First-principles data

| compound | symmetry | case | functional | remark | result |
|---|---|---|---|---|---|
| bare monoclinic ZrO2(-111) | - | N atom (bonded to H, N and C) of intact adsorbed benzotriazole, coverage 0.75 per nm² | PBEsol ΔSCF on r2SCAN+rVV10 geometries | not checked against measurements | core-level N 1s binding-energy shift (relative to N bonded to H, C and N in gaseous benzotriazole) 0.50 eV |
| ferroelectric orthorhombic HfO2 | - | zirconium–yttrium complex (Zr_Hf–Y_Hf), charge 0, spin 1/2, about C1 symmetry, nucleus: Hf with 7 O at 2.02 to 2.22 Å, 2.2 Å from the atom with the most spin | r2SCAN on HSE06 geometries | the electron may be partly the host's own | net spin on the atom (in its Voronoi cell) -0.016 electrons |
| reaction Mo(N(CH3)2)4(NH)* + H* → Mo(N(CH3)2)3(NH)* + HN(CH3)2* on Mo/N-terminated β-Mo2N(001) | - | - | rev-vdW-DF2 | this method missed its lab check | activation barrier from the separately adsorbed reactants 1.30 eV |
| glassy LaAlO3 | - | reaction Al-O + H2S → Al-SH + H-O of one molecule with one Al-O bond, at one 1.78 Å bond picked as typical, with the attacked Al bonded to 4 O, and the leaving O to 2 Al and 2 La at angles of 95°, 100° and 135° to the bond | PBE0-D3(BJ) on r2SCAN+rVV10 geometries | a learned potential made the glass | calculated gap of the cell at Γ (before the molecule comes) 5.87 eV |
| α-cristobalite SiO2(101) with 4.9 single silanols per nm² | - | band of the bend of OH bonded to B (mixed with the Si-O stretch of O bonded to B and Si; B-O stretch of O bonded to B and Si; the highest in wavenumber of 3 such; one mode per cell) at the reacting site before the step B-O-H* + Hf(NMe2)4 → B-O-Hf(NMe2)3* + HNMe2 (earlier: BCl3 binds at O-H and loses Cl as HCl, then H2O replaces the grafted group's Cl with OH, releasing HCl (twice)), 1.6 nm² cell | r2SCAN+rVV10 | - | share of the named motion in the band 38 % |
| Pd at the Σ5 (001) twist GB in fcc Rh | - | substituting on the most compressed Rh site, one solute atom per 0.72 nm² | r2SCAN | this method missed its lab check | segregation energy from a substitutional site in bulk Rh (negative if bound) -0.02 eV |
| Pt adatom on Mo(211) | - | - | r2SCAN+rVV10 | this method missed its lab check on metal adatoms; the slab's magnetism may be an artefact | adsorption energy from the free atom (negative if bound) -6.984 eV |
| bare 4H-SiC(11-20) | - | O atom (bonded to 3 Si of the surface) of adsorbed atomic O, coverage 0.93 per nm² | PBEsol ΔSCF on r2SCAN+rVV10 geometries | a bond of the surface opens | core-level O 1s binding energy (from the vacuum level of the adsorbate-free surface, calibrated to one measured line) 537.83 eV |
| a 3-atom Pd cluster on Si(100)-(2×1), with one H on each dimer atom | - | lowest form found, including any reaction with the surface | r2SCAN+rVV10 | an atom lies within the surface; it reacts with the surface, and a lower structure may well be missing | shortest Pd-Pd distance within the cluster 2.84 Å; shortest distance to a surface Si atom 2.35 Å; net Bader charge on the cluster -1.45 e; net Hirshfeld spin moment on the cluster 0.0 μB; adhesion energy against the free cluster frozen in this shape (positive if bound) 9.53 eV |
| clean Ir(111) surface | - | band of the bend of CH bonded to two C and Ru (the 6th highest in wavenumber of 6 such; 3 modes per cell) at the reacting site after the step RuCp2 → Ru(C5H5)* + C5H5*, 1.0 nm² cell | rev-vdW-DF2 | not checked against measurements; the product may have lower forms | infrared intensity (per cell, field normal to the surface) 24 km/mol |
| O on C's site with added H near the interface of nitrided SiO2 on the polar faces of 4H-SiC | - | 3.3 Å into the 4H-SiC from interface 1, the Si face, (0001), of 4H-SiC against nitrided SiO2 | HSE06 | one site in one model | net spin moment (charge state +3) 0.00 μB |
| clean Co(0001) surface | - | band of the skeletal bend at CH bonded to two C and Co (the higher in wavenumber of 2 such; 2 modes per cell) at the reacting site after the step aniline → NHPh* + H* (aniline dissociates at a bond to H), 0.8 nm² cell | r2SCAN+rVV10 | such values missed their lab check in r2SCAN+rVV10; the product may have lower forms | harmonic wavenumber of the band's lowest mode 568 cm-1; harmonic wavenumber of the band's highest mode 582 cm-1 |
| NH3 adsorbed on the Al/Cu-terminated (001) surface of η2-CuAl, indexed with b < c < a | - | - | rev-vdW-DF2 | - | zero-point energy change on adsorption 0.1 eV; net Bader charge on the adsorbate -0.06 e; work function change on adsorption (one adsorbate per 1.23 nm²) -0.68 eV; highest harmonic wavenumber of the adsorbate 3418 cm-1 |
| diamond-cubic Ge | Fd-3m | N on Ge's site next to Si on Ge's site, in its lowest form at each charge | HSE06 | - | relaxation volume (charge +1, Fermi level at the valence band top) -29.6 Å³; relaxation volume (charge +1, Fermi level at the conduction band bottom) -21.4 Å³; slope of the formation energy with tensile biaxial strain in the (001) plane (charge +1, Fermi level at the valence band top) 174 meV/%; slope of the formation energy with tensile strain under uniaxial stress along [110] (charge +1, Fermi level at the valence band top, minimum over orientations) 79 meV/%; slope of the formation energy with tensile strain under uniaxial stress along [110] (charge +1, Fermi level at the valence band top, maximum over orientations) 91 meV/% |
| clean AlN(10-10) | - | surface Al atom (bonded to 3 N, and to N of the adsorbate; level with the adsorbate-free surface's top heavy atom) beside intact adsorbed Hf(NEtMe)4, coverage 0.59 per nm² | r2SCAN on r2SCAN+rVV10 geometries | partly dissociated, with a bond stretched by over 18%; at best metastable, as a reacted form is lower | Bader charge of Al (ground state) 2.40 e; Bader charge of Al (with the core hole, counting its charge) 2.66 e |
| rutile SnO2 | P42/mnm | Fe on Sn's site, charge -1, 5 unpaired electrons, no free-carrier scattering, 1e20 defects/cm³ | PBEsol (partly with r2SCAN force constants) + T-matrix and Boltzmann transport | the same calculation in r2SCAN missed its lab check on dopants that give free carriers; the defect's scattering is probably a little low; leaves out scattering by the defect's spin or reorientation | mean phonon-defect scattering rate (1.5 THz) 0.48 ns⁻¹; mean phonon-defect scattering rate (2 THz) 1.5 ns⁻¹; mean phonon-defect scattering rate (3 THz) 16 ns⁻¹; mean phonon-defect scattering rate (4 THz) 17 ns⁻¹; mean phonon-defect scattering rate (6 THz) 13 ns⁻¹; mean phonon-defect scattering rate (8 THz) 21 ns⁻¹ |
| BN | F-43m | boron recoil atom, bonded to 4 N, 184-atom cell at 0 K, kicked along [0.34 0.92 -1], 49° from pointing at a bonded neighbour, on a line that passes 0.6 Å from the B atom 2.5 Å ahead, one trajectory after a recoil of 74 eV | PBEsol on r2SCAN geometries | not checked against measurements | potential energy over the perfect crystal's (at the trajectory's highest frame) 53.43 eV |
| amorphous Ga2O3 | - | O atom (bonded to 3 Ga; 3.15 Å from the defect) at interstitial H (charge -1; as a hydroxyl; nearest metals Ga at 2.4 Å, Ga at 2.4 Å, Ga at 2.9 Å, Ga at 3.3 Å and Ga at 3.4 Å) | r2SCAN | such values missed their lab check; a learned potential made the glass; metals trap two of the electrons; includes a lasting rearrangement of the glass | quadrupole coupling C_Q of ¹⁷O 5.71 MHz; field-gradient asymmetry η 0.50 |
| Ru(cymene)(tmm) adsorbed on Ru(0001) precovered with 7.5 CO per nm² | - | 1.59 nm² cell, cymene: p-cymene, tmm: trimethylenemethane | optB88-vdW//rev-vdW-DF2 | the same calculation in rev-vdW-DF2 missed its lab check on clean surfaces | adsorption energy (negative if bound) -1.84 eV; change in adsorption energy from the clean surface (positive if weaker) -0.10 eV |
| bare RuAl(110) | - | ordered monolayer of the alkyne C14H26 (R-C≡CH → RCC* + ½ H2, R = dodecyl), 3.19 molecules per nm², 2 per cell | rev-vdW-DF2 | r2SCAN+rVV10's magnetism here may be an artefact | number of gauche bonds in the tails 0 per cell; mean number of bonds to the surface 5 per molecule; mean bond length from the molecule's C to the surface's Al 2.12 Å; mean bond length from the molecule's C to the surface's Ru 2.11 Å |
| monoclinic (P21/c) HfO2 with Si on 6.25% of the cation sites and Ti on 6.25% of the cation sites | - | stress-free, one quasi-random Hf28Si2Ti2O64 cell | HSE06 | not checked against measurements; the monoclinic phase is strongly distorted; a more distorted form of the stress-free monoclinic phase is lower | mean optical permittivity 4.27 |
| HfSiO4 | I4_1/amd | gadolinium atom occupying a silicon lattice site | HSE06 | the host's gap may be too narrow; not checked against measurements; 4f levels left out | transition level above valence band (+2/+1) 1.29 eV; transition level below conduction band (+2/+1) 5.96 eV |
| hexagonal La2O3 | P-3m1 | Y on La's site next to interstitial H, charge +1, C1 symmetry, local vibrational mode: the 2nd highest of 3, a bend or wag of H across its bond to O | r2SCAN | - | harmonic wavenumber 1142 cm-1; harmonic wavenumber (D in place of the defect's H) 814 cm-1 |
| wurtzite-structure ZnO with 4.17% cation-site occupancy by yttrium and 2.08% charge-compensating metal-site vacancies | - | stress-free, one quasi-random Zn45Y2O48 cell | PBEsol | not checked against measurements | lattice constant a 3.246 Å; lattice constant c 5.197 Å |